Computed values

| formula | space group | system | method | remark | result | measured |
|---|---|---|---|---|---|---|
| (HF)4(ClF) | P1 | - | r2SCAN+D4 | - | heat of formation -1.39 eV/atom | - |
| Li₅As₂ | R3̄m, rhombohedral | - | r²SCAN | - | net magnetic moment μ 0.00 μB/atom | - |
| SrCu | P6₃/mmc, hexagonal | - | rev-vdW-DF2 | - | heat of formation -0.14 eV/atom | - |
| FePSe | P2₁/c, monoclinic | - | r²SCAN | - | D_calc 6.36 g/cc; energy relative to competing phases 121 meV per atom; E_coh per atom 3.79 eV/atom | density 6.2 g/cm³ (arsenopyrite type, 298 K, X-ray density) |
| Sc₂TcAg | Fm3̄m, cubic | - | r²SCAN | - | net magnetic moment μ 0.00 μB/atom | - |
| BeThO3 | P21 | - | r2SCAN+rVV10 | - | static dielectric constant κ 18.0 | - |
| Cu₂Zr₂Te₅ | P3̄m1, trigonal | no spin | r²SCAN | - | D_calc 6.14 g/cc; E_coh per atom 4.11 eV/atom; D(EF) 0.215 per eV per atom | - |
| β-tetraphosphorus pentasulfide | - | gap: HSE06, wavelength: 589, thickness: 500 | r2SCAN with independent particles and HSE06's gap | - | polarization anisotropy of the absorption onset 0.05 eV; absorption coefficient at 589 nm 0.00 per μm; photovoltaic efficiency limit for an absorber thickness of 500 nm 2.0 %; independent-particle electronic dielectric constant 5.45; Abbe number 13.6 | - |
| beryllium telluride | P6₃mc, hexagonal | (112̄1) facet | r²SCAN | may be polar | surface energy per unit area 0.58 J m-2 | - |
| KSbS₂ | C2/c, monoclinic | - | r2SCAN, of the electrons alone | - | birefringence 0.708; refraction index 2.307 | - |
| TaNbS | P4/nmm | - | r²SCAN | - | ρ(300 K) 77.1 μΩ·cm | - |
| CsLaS₂ | R3̄m, rhombohedral | - | r²SCAN | - | D_calc 4.24 g/cc; energy relative to competing phases -143 meV per atom; E_coh per atom 4.81 eV/atom | - |